DFT (r2SCAN) predicts that Na1 O6 Sr1 Ta2 (No. 148) has a 300 K resistivity of 8-nm-wide square nanowires calculated with the r²SCAN functional of 47.9 μΩ-cm. DFT (r2SCAN) gives Au2 Na1 Tl1 (No. 51) a 300 K resistivity of 8-nm-wide square nanowires calculated with the r²SCAN functional of 25.5 μΩ-cm. DFT (r2SCAN) predicts that C1 Hf2 N1 (No. 123) has a 300 K resistivity of 8-nm-wide square nanowires calculated with the r²SCAN functional of 18.5 μΩ-cm. DFT (r2SCAN) predicts that La2CoIrB2 (P21) has a 300 K resistivity of 8-nm-wide square nanowires calculated with the r²SCAN functional of 125.8 μΩ-cm. DFT (r2SCAN) gives DyMgB4 (Cmmm) a 300 K resistivity of 8-nm-wide square nanowires calculated with the r²SCAN functional of 16.5 μΩ-cm. DFT (r2SCAN) predicts that Ti₃SiC₂ MAX phase has a 300 K resistivity of 8-nm-wide square nanowires calculated with the r²SCAN functional of 32.6 μΩ-cm. DFT (r2SCAN) predicts that Mg7 N2 Sc3 (No. 166) has a 300 K resistivity of 8-nm-wide square nanowires calculated with the r²SCAN functional of 21.4 μΩ-cm and a density × phonon-limited electrical resistivity at room temperature of 33.0 μΩ cm g/cm³. DFT (r2SCAN) gives Cu2 K1 Te2 (No. 139) a 300 K resistivity of 8-nm-wide square nanowires calculated with the r²SCAN functional of 34.1 μΩ-cm. DFT (r2SCAN) gives Li2BC9 (Amm2) a 300 K resistivity of 8-nm-wide square nanowires calculated with the r²SCAN functional of 18.2 μΩ-cm. DFT (r2SCAN) gives HfZnGa2 (P4/mmm) a 300 K resistivity of 8-nm-wide square nanowires calculated with the r²SCAN functional of 25.4 μΩ-cm. DFT (r2SCAN) gives HfRuP (P-62m) a 300 K resistivity of 8-nm-wide square nanowires calculated with the r²SCAN functional of 90.3 μΩ-cm. DFT (r2SCAN) gives Co3 Cu3 S8 (No. 166) a 300 K resistivity of 8-nm-wide square nanowires calculated with the r²SCAN functional of 78.1 μΩ-cm.